Calculated properties

Within r2SCAN+rVV10, a (0001)-oriented surface of Bi1 S6 Sb3 (space group No. 160) is found to have a depth of the conduction band minimum below the vacuum level in semilocal DFT of 5.26 eV and an E<sub>vac</sub> − E<sub>VBM</sub> (semilocal DFT) of 5.88 eV.

Al4 Cd1 P4 Se1 (space group No. 160) was studied in DFT-HSE06, where its calculated E<sub>g</sub>^dir equals 3.13 eV and its calculated band-gap energy (incl. SOC) equals 2.14 eV.